Relaxed structures from a DFT study of Ge at the Σ5 (001) twist grain boundary in fcc Rh

They can include metastable forms and reference structures, such as a clean host or a free molecule. Learned potentials proposed many of the starting structures, and made any amorphous part.

A slab (GeRh149), relaxed in r2SCAN with the first 20 atoms held:
150
Lattice="6.0093 6.0093 0 -6.0093 6.0093 0 0 0 39.71" pbc="T T F"
Rh 0.605 3.029 19.661
Rh -1.831 4.188 19.656
Rh 4.178 4.187 19.656
Rh -4.195 5.39 19.652
Rh 1.814 5.39 19.652
Rh -3.036 7.826 19.664
Rh 2.973 7.825 19.664
Rh 0.605 9.038 19.661
Rh -0.605 6.606 19.913
Rh 5.404 6.606 19.913
Rh -3.582 3.59 21.702
Rh 2.427 3.589 21.702
Rh -1.147 4.804 21.945
Rh -2.357 7.175 21.948
Rh 3.652 7.175 21.948
Rh -1.147 10.813 21.945
Rh 0.012 2.368 21.956
Rh -4.791 6.016 21.954
Rh 1.218 6.016 21.954
Rh 0.012 8.377 21.956
Ge -0.006 4.809 6.444
Rh -1.193 2.425 6.47
Rh 2.376 3.622 6.476
Rh -2.388 5.995 6.476
Rh 3.611 6.015 6.494
Rh -4.809 7.201 6.496
Rh 1.18 7.192 6.47
Rh -1.214 8.426 6.496
Rh 2.386 9.612 6.494
Rh -0.007 10.818 6.504
Rh -0.612 0.613 8.309
Rh 0.593 3.011 8.319
Rh -1.806 4.205 8.319
Rh 4.189 4.205 8.309
Rh -4.203 5.412 8.309
Rh 1.792 5.411 8.32
Rh -0.606 6.606 8.319
Rh -3.011 7.813 8.305
Rh 2.998 7.813 8.302
Rh 0.599 9.003 8.308
Rh -1.206 2.405 10.22
Rh 2.396 3.609 10.216
Rh -0.008 4.808 10.222
Rh -2.409 6.009 10.218
Rh 3.611 6.02 10.223
Rh -4.805 7.199 10.222
Rh 1.193 7.211 10.219
Rh -1.217 8.427 10.222
Rh 2.385 9.607 10.221
Rh -0.008 10.817 10.21
Rh 0.593 3.002 12.122
Rh -1.813 4.209 12.122
Rh -4.218 5.416 12.121
Rh 1.798 5.408 12.122
Rh -0.608 6.615 12.126
Rh 5.396 6.607 12.125
Rh -3.012 7.812 12.128
Rh 2.998 7.812 12.129
Rh 0.598 9.018 12.121
Rh -1.806 10.21 12.121
Rh 1.192 1.208 14.025
Rh -1.216 2.404 14.024
Rh 2.396 3.605 14.02
Rh -0.002 4.808 14.025
Rh -2.412 6.004 14.023
Rh 3.597 6.001 14.024
Rh 1.195 7.218 14.023
Rh -1.213 8.413 14.026
Rh 2.396 9.618 14.021
Rh -0.002 10.818 14.027
Rh 0.583 3.001 15.922
Rh -1.804 4.209 15.921
Rh 4.207 4.207 15.923
Rh -4.218 5.417 15.924
Rh 1.793 5.415 15.922
Rh -0.609 6.612 15.921
Rh 5.399 6.61 15.923
Rh -3.011 7.805 15.927
Rh 2.998 7.805 15.926
Rh 0.584 9.012 15.924
Rh 1.18 1.199 17.841
Rh -1.207 2.392 17.84
Rh 2.393 3.605 17.8
Rh -0.013 4.819 17.836
Rh -2.399 6.013 17.839
Rh 3.609 6.013 17.838
Rh 1.18 7.207 17.841
Rh -1.207 8.4 17.839
Rh 2.394 9.613 17.8
Rh -0.014 10.829 17.839
Rh -0.571 0.583 23.81
Rh -1.786 2.992 23.771
Rh 0.643 4.187 23.772
Rh -2.978 5.38 23.771
Rh 3.032 5.38 23.771
Rh -0.571 6.592 23.81
Rh -4.172 7.809 23.774
Rh 1.837 7.809 23.774
Rh -1.786 9.001 23.771
Rh 0.643 10.196 23.772
Rh 0.03 2.395 25.685
Rh -3.576 3.589 25.686
Rh 2.433 3.589 25.686
Rh -1.175 4.783 25.685
Rh -4.771 5.991 25.685
Rh 1.239 5.991 25.685
Rh -2.382 7.196 25.686
Rh 3.628 7.197 25.685
Rh 0.03 8.405 25.685
Rh -1.175 10.793 25.685
Rh -0.573 0.585 27.584
Rh -1.775 2.982 27.581
Rh 0.629 4.196 27.581
Rh -2.971 5.392 27.581
Rh 3.038 5.392 27.581
Rh -0.573 6.594 27.584
Rh -4.184 7.796 27.581
Rh 1.825 7.796 27.581
Rh -1.775 8.992 27.581
Rh 0.629 10.206 27.581
Rh 0.027 2.388 29.493
Rh -3.578 3.59 29.489
Rh 2.431 3.59 29.489
Rh -1.175 4.791 29.493
Rh -4.779 5.993 29.493
Rh 1.23 5.993 29.493
Rh -2.377 7.195 29.493
Rh 3.632 7.195 29.493
Rh 0.027 8.398 29.493
Rh -1.175 10.8 29.493
Rh -0.574 0.585 31.399
Rh -1.776 2.99 31.397
Rh 0.628 4.189 31.397
Rh -2.979 5.393 31.397
Rh 3.03 5.393 31.397
Rh -0.574 6.594 31.399
Rh -4.179 7.796 31.397
Rh 1.831 7.796 31.397
Rh -1.776 8.999 31.397
Rh 0.628 10.199 31.397
Rh 0.027 2.388 33.219
Rh -3.579 3.59 33.22
Rh 2.43 3.59 33.22
Rh -1.175 4.792 33.219
Rh -4.781 5.993 33.219
Rh 1.228 5.993 33.219
Rh -2.376 7.196 33.219
Rh 3.633 7.196 33.219
Rh 0.027 8.397 33.219
Rh -1.175 10.801 33.219

A slab (GeRh150), relaxed in r2SCAN with the first 20 atoms held:
151
Lattice="6.0093 6.0093 0 -6.0093 6.0093 0 0 0 39.71" pbc="T T F"
Rh 0.605 3.029 19.661
Rh -1.831 4.188 19.656
Rh 4.178 4.187 19.656
Rh -4.195 5.39 19.652
Rh 1.814 5.39 19.652
Rh -3.036 7.826 19.664
Rh 2.973 7.825 19.664
Rh 0.605 9.038 19.661
Rh -0.605 6.606 19.913
Rh 5.404 6.606 19.913
Rh -3.582 3.59 21.702
Rh 2.427 3.589 21.702
Rh -1.147 4.804 21.945
Rh -2.357 7.175 21.948
Rh 3.652 7.175 21.948
Rh -1.147 10.813 21.945
Rh 0.012 2.368 21.956
Rh -4.791 6.016 21.954
Rh 1.218 6.016 21.954
Rh 0.012 8.377 21.956
Rh 1.199 1.207 6.491
Rh -1.205 2.409 6.491
Rh -3.608 3.611 6.491
Rh 2.401 3.611 6.491
Rh -0.003 4.813 6.491
Rh -2.406 6.015 6.491
Rh 3.603 6.015 6.491
Rh 1.199 7.217 6.491
Rh -1.205 8.419 6.491
Rh -0.003 10.823 6.491
Rh -0.604 0.606 8.313
Rh 0.598 3.01 8.312
Rh -1.806 4.212 8.312
Rh 4.203 4.212 8.312
Rh -4.21 5.414 8.313
Rh 1.8 5.414 8.313
Rh -0.604 6.616 8.313
Rh -3.007 7.818 8.313
Rh 3.002 7.818 8.313
Rh 0.598 9.019 8.312
Rh 1.198 1.206 10.219
Rh -1.205 2.409 10.219
Rh -3.609 3.611 10.218
Rh 2.4 3.611 10.218
Rh -0.004 4.812 10.219
Rh -2.407 6.016 10.219
Rh 3.603 6.016 10.219
Rh 1.198 7.215 10.219
Rh -1.205 8.418 10.219
Rh -0.004 10.822 10.219
Rh -0.605 0.605 12.131
Rh 0.596 3.009 12.127
Rh -1.807 4.211 12.127
Rh 4.203 4.211 12.127
Rh -4.211 5.414 12.127
Rh 1.798 5.414 12.127
Rh -0.606 6.615 12.131
Rh -3.009 7.815 12.127
Rh 3 7.815 12.127
Rh 0.596 9.018 12.127
Rh 1.196 1.211 14.025
Rh -1.213 2.407 14.026
Rh 2.398 3.609 14.022
Rh 0 4.811 14.026
Rh -2.41 6.006 14.026
Rh 3.6 6.006 14.025
Rh 1.196 7.221 14.025
Rh -1.213 8.416 14.026
Rh 2.398 9.618 14.022
Rh 0 10.821 14.026
Rh 0.585 3.004 15.924
Rh -1.802 4.21 15.923
Rh 4.207 4.21 15.923
Rh -4.215 5.419 15.925
Rh 1.794 5.419 15.925
Rh -0.608 6.613 15.923
Rh 5.401 6.613 15.923
Rh -3.01 7.807 15.924
Rh 3 7.807 15.924
Rh 0.585 9.013 15.923
Rh 1.181 1.199 17.842
Rh -1.207 2.392 17.84
Rh 2.394 3.605 17.8
Rh -0.013 4.821 17.838
Rh -2.398 6.015 17.839
Rh 3.611 6.015 17.839
Rh 1.181 7.209 17.842
Rh -1.207 8.402 17.84
Rh 2.394 9.614 17.8
Rh -0.013 10.83 17.838
Rh -0.57 0.583 23.809
Rh -1.786 2.991 23.771
Rh 0.641 4.188 23.774
Rh -2.978 5.379 23.769
Rh 3.031 5.381 23.77
Rh -0.573 6.593 23.808
Rh -4.172 7.809 23.772
Rh 1.835 7.81 23.773
Rh -1.787 9.004 23.77
Rh 0.642 10.196 23.772
Rh 0.03 2.396 25.685
Rh -3.578 3.589 25.684
Rh 2.433 3.591 25.685
Rh -1.177 4.784 25.684
Rh -4.77 5.991 25.683
Rh 1.236 5.992 25.684
Rh -2.383 7.198 25.686
Rh 3.626 7.198 25.686
Rh 0.026 8.406 25.683
Rh -1.176 10.795 25.683
Rh -0.572 0.59 27.585
Rh -1.775 2.983 27.58
Rh 0.627 4.198 27.579
Rh -2.97 5.391 27.583
Rh 3.034 5.395 27.58
Rh -0.576 6.595 27.584
Rh -4.186 7.799 27.58
Rh 1.82 7.794 27.581
Rh -1.78 8.996 27.582
Rh 0.627 10.207 27.577
Rh 0.025 2.396 29.503
Rh -3.575 3.598 29.478
Rh 2.423 3.592 29.498
Rh -1.172 4.792 29.503
Rh -4.79 6 29.483
Rh 1.227 5.99 29.503
Rh -2.38 7.197 29.489
Rh 3.629 7.197 29.49
Rh 0.033 8.394 29.483
Rh -1.183 10.795 29.481
Rh -1.776 2.994 31.404
Rh 0.624 4.191 31.424
Rh -2.993 5.401 31.377
Rh 3.025 5.392 31.404
Rh -0.576 6.593 31.405
Rh 5.426 6.585 31.378
Rh -4.183 7.802 31.404
Rh 1.834 7.809 31.377
Rh -1.768 8.995 31.376
Rh 0.624 10.201 31.381
Rh -4.777 5.98 33.21
Rh -2.38 7.198 33.213
Rh 3.63 7.198 33.213
Rh 0.016 8.415 33.209
Rh 2.411 9.593 33.21
Rh -1.163 10.811 33.209
Rh 0.011 2.346 33.27
Rh 2.473 3.58 33.272
Rh -1.223 4.806 33.271
Rh 1.237 6.039 33.269
Ge 0.625 4.193 34.737

A slab (GeRh149), relaxed in r2SCAN with the first 20 atoms held:
150
Lattice="6.0093 6.0093 0 -6.0093 6.0093 0 0 0 39.71" pbc="T T F"
Rh 0.605 3.029 19.661
Rh -1.831 4.188 19.656
Rh 4.178 4.187 19.656
Rh -4.195 5.39 19.652
Rh 1.814 5.39 19.652
Rh -3.036 7.826 19.664
Rh 2.973 7.825 19.664
Rh 0.605 9.038 19.661
Rh -0.605 6.606 19.913
Rh 5.404 6.606 19.913
Rh -3.582 3.59 21.702
Rh 2.427 3.589 21.702
Rh -1.147 4.804 21.945
Rh -2.357 7.175 21.948
Rh 3.652 7.175 21.948
Rh -1.147 10.813 21.945
Rh 0.012 2.368 21.956
Rh -4.791 6.016 21.954
Rh 1.218 6.016 21.954
Rh 0.012 8.377 21.956
Rh 1.179 1.207 6.516
Rh -1.221 2.359 6.508
Rh -3.608 3.617 6.515
Rh 2.429 3.596 6.512
Rh -2.45 6.015 6.512
Rh 3.586 5.993 6.514
Rh 1.198 7.251 6.508
Rh -1.202 8.404 6.516
Rh -0.011 10.815 6.516
Rh 0.576 3.038 8.286
Rh -1.777 4.214 8.287
Rh 4.186 4.205 8.335
Rh -4.209 5.406 8.336
Rh 1.755 5.397 8.287
Rh -0.598 6.573 8.287
Rh 5.397 6.618 8.335
Rh -3.016 7.81 8.329
Rh 2.994 7.81 8.327
Rh 0.591 9.002 8.335
Rh 1.191 1.199 10.222
Rh -1.212 2.413 10.217
Rh 2.381 3.604 10.214
Rh -0.012 4.805 10.206
Rh -2.403 6.008 10.216
Rh 3.594 6.011 10.223
Rh 1.19 7.197 10.216
Rh -1.213 8.411 10.222
Rh 2.394 9.611 10.222
Rh -0.012 10.815 10.213
Rh 0.588 3.003 12.128
Rh -1.813 4.207 12.128
Rh -4.219 5.419 12.119
Rh 1.792 5.405 12.128
Rh -0.61 6.609 12.133
Rh 5.387 6.607 12.125
Rh -3.015 7.809 12.124
Rh 2.994 7.809 12.127
Rh 0.599 9.014 12.12
Rh -1.812 10.203 12.119
Rh 1.187 1.206 14.024
Rh -1.221 2.4 14.024
Rh 2.394 3.601 14.021
Rh -0.005 4.806 14.026
Rh -2.416 6.005 14.024
Rh 3.595 5.997 14.024
Rh 1.194 7.218 14.024
Rh -1.214 8.412 14.025
Rh 2.392 9.618 14.021
Rh -0.005 10.816 14.022
Rh 0.581 3 15.922
Rh -1.806 4.207 15.921
Rh 4.205 4.205 15.922
Rh -4.22 5.417 15.923
Rh 1.791 5.415 15.922
Rh -0.611 6.61 15.921
Rh 5.396 6.609 15.922
Rh -3.013 7.803 15.928
Rh 2.996 7.803 15.928
Rh 0.583 9.011 15.923
Rh 1.179 1.198 17.84
Rh -1.208 2.391 17.84
Rh 2.392 3.604 17.8
Rh -0.014 4.819 17.837
Rh -2.4 6.012 17.839
Rh 3.609 6.013 17.837
Rh 1.179 7.206 17.842
Rh -1.208 8.4 17.839
Rh 2.392 9.613 17.799
Rh -0.014 10.828 17.838
Rh -0.572 0.582 23.809
Rh -1.784 2.991 23.771
Rh 0.645 4.184 23.77
Rh -2.975 5.379 23.77
Rh 3.032 5.38 23.769
Rh -0.568 6.591 23.808
Rh -4.17 7.807 23.773
Rh 1.838 7.81 23.773
Rh -1.783 9 23.773
Rh 0.644 10.196 23.771
Rh 0.032 2.393 25.684
Rh -3.572 3.59 25.684
Rh 2.436 3.587 25.685
Rh -1.17 4.782 25.683
Rh -4.768 5.989 25.685
Rh 1.242 5.989 25.686
Rh -2.377 7.195 25.685
Rh 3.628 7.196 25.683
Rh 0.034 8.404 25.684
Rh -1.174 10.792 25.684
Rh -0.571 0.58 27.585
Rh -1.771 2.981 27.577
Rh 0.637 4.192 27.582
Rh -2.964 5.395 27.582
Rh 3.042 5.39 27.581
Rh -0.567 6.594 27.584
Rh -4.178 7.793 27.58
Rh 1.826 7.798 27.582
Rh -1.77 8.99 27.579
Rh 0.632 10.205 27.58
Rh 0.038 2.394 29.481
Rh -3.579 3.581 29.478
Rh 2.442 3.587 29.498
Rh -1.177 4.795 29.483
Rh -4.774 5.992 29.49
Rh 1.236 5.992 29.489
Rh -2.372 7.199 29.503
Rh 3.645 7.188 29.483
Rh 0.027 8.396 29.503
Rh -1.17 10.793 29.503
Rh -0.561 0.595 31.379
Rh -1.77 2.988 31.381
Rh 0.622 4.194 31.376
Rh -2.979 5.379 31.377
Rh 3.037 5.387 31.404
Rh -0.569 6.596 31.406
Rh -4.17 7.797 31.405
Rh 1.848 7.788 31.377
Rh -1.77 8.998 31.425
Rh 0.631 10.195 31.404
Rh 0.017 2.378 33.209
Rh -3.557 3.596 33.209
Rh -1.161 4.774 33.209
Rh -4.775 5.991 33.213
Rh 1.235 5.991 33.212
Rh 3.632 7.209 33.209
Rh 2.392 3.599 33.271
Rh -2.382 7.151 33.268
Rh 0.078 8.384 33.27
Rh -1.156 10.842 33.269
Ge -1.77 8.996 34.737
